First-principles data

With DD-r²SCAN, we obtain for a W atom occupying a Hf lattice site (WHf) in ferroelectric orthorhombic HfO2 (net magnetization 0 μB (q = +2), 1 μB (q = +1)) (remark: such values missed their lab check) an emission width at 0 K (electron capture at charge +2) of 0.52 eV and an emission width at 0 K (hole capture at charge +1) of 0.52 eV.
Calculations on the Ge–vacancy complex (GeAl–VN) in AlN (M_tot = 0 μ_B at q = 0, M_tot = 1 μ_B at q = -1, metastable state at q = 0) with HSE06 (remark: one charge is never the lowest (negative U); such values missed their lab check) yield an emission width at 0 K (hole capture at charge -1) of 0.52 eV.
Calculations on a Pt atom occupying a Zn lattice site (PtZn) in ZnO (net magnetization 2 μB (q = +2), 1 μB (q = +1)) with HISS (remark: the spin is unsure; such values missed their lab check) yield an emission width at 0 K (electron capture at charge +2) of 0.37 eV.
Calculations on the F–Mn complex (FN–MnGa) in GaN (net magnetization 4 μB (q = +2), 5 μB (q = +1)) with HISS (remark: such values missed their lab check) yield an emission width at 0 K (electron capture at charge +2) of 0.53 eV.